Calculated properties

At the LDA level, Ba4Mg2AsO5 in C2 (close pair) (remark: doubtful: the moment doesn't fit the electron count, so bands are partly filled on this k-mesh) shows a total magnetic moment per cell of 0.500 μ_B and a maximum spin magnetic moment on a single atom of 0.109 μ_B.

At the r2SCAN level, a Cd dopant on a Ga site (site 2 of 2) in Ga4InTe7 in No. 31 (1 in 8) shows a total magnetic moment per cell of 1 μ_B and a maximum spin magnetic moment on a single atom of 0.227 μ_B.

According to LDA+U, a neutral S vacancy in tavorite-type HFeSO5 in C2/c (32-atom cell) (remark: not the ground state; doubtful: the moment doesn't fit the electron count, so bands are partly filled on this k-mesh) has a total magnetic moment per cell of 19.42 μ_B and a maximum spin magnetic moment on a single atom of 4.309 μ_B.

According to BEEF-vdW, HHf3O8Sr3 in No. 79 (far pair) (remark: doubtful: the moment doesn't fit the electron count, so bands are partly filled on this k-mesh) has a total magnetic moment per cell of 1.251 μ_B and a maximum spin magnetic moment on a single atom of 0.211 μ_B.

According to PBEsol, a Bi dopant on a Ca site in pyrochlore Ca2O7Ta2 (1 in 8) (remark: doubtful) has a total magnetic moment per cell of 0.083 μ_B and a maximum spin magnetic moment on a single atom of 0.011 μ_B.

At the r2SCAN+D4 level, neutral Si on the Al site in Al2O7Si2 in No. 14 (44-atom cell) shows a total magnetic moment per cell of 1 μ_B and a maximum spin magnetic moment on a single atom of 0.188 μ_B.

According to rMS-RPBEl, a neutral F interstitial in LiYB4H16 in P-42m (44-atom cell) has a total magnetic moment per cell of 0.998 μ_B and a maximum spin magnetic moment on a single atom of 0.051 μ_B.

According to r2SCAN+rVV10, a neutral Bi-on-Te antisite (site 3 of 4) in MnBi2Te4 in P-1 (28-atom cell) (remark: not the ground state) has a total magnetic moment per cell of 19 μ_B and a maximum spin magnetic moment on a single atom of 4.543 μ_B.